Rh(CH2CHCH2)(CO)2 adsorbed on Rh(211) already carrying 7.5 O adatoms per square nanometre (1.07 nm² cell) was studied in rev-vdW-DF2 (remark: this method missed its lab check on clean surfaces; the layer rearranges into a higher form than its reference, and a lower one may exist), where its adsorption energy ΔE_ads (exothermic negative) equals -2.45 eV.